First-principles data

PrCuGe2 (praseodymium copper germanide) (#63) by r²SCAN (remark: 4f moments left out) → magnetic moment per atom 0.00 μB/atom